(101) surface of α-cristobalite SiO2 with an areal chlorine density of 4.9 nm⁻², reaction Cl* + SiMe3(NMe2) → NMe2* + SiMe3Cl (SiMe3(NMe2) = (dimethylamino)trimethylsilane), 1.63 nm² cell, gas at 10 Pa by transition-state theory on HSE06-D3(BJ)//r2SCAN+rVV10 (remark: r2SCAN+rVV10 missed its lab check on sticking probabilities) => log10(r_net / s⁻¹) per site at 150 °C, competing reactions neglected -19.5, log10(r_net / s⁻¹) per site at 250 °C, competing reactions neglected -16.4, log10(r_net / s⁻¹) per site at 350 °C, competing reactions neglected -14.3, log10(r_net / s⁻¹) per site at 450 °C, competing reactions neglected -12.7